Simulation summary

Task: estimate the GGA-PBEsol result for SnLi₈O₆ (space group R3̄) (at 9 GPa) (remark: doubtful).
Answer: reciprocal of the direction-averaged inverse hole effective mass 1.862 mₑ

Task: estimate the r2SCAN meta-GGA result for GaScO₃ (space group R32) (remark: doubtful).
Answer: reciprocal of the direction-averaged inverse hole effective mass 1.386 mₑ